Calculated properties

crystal  space group  method  surface energy [J/m2]
(130)-oriented orthorhombic BaIn surface  Cmcm  r²SCAN+rVV10  0.6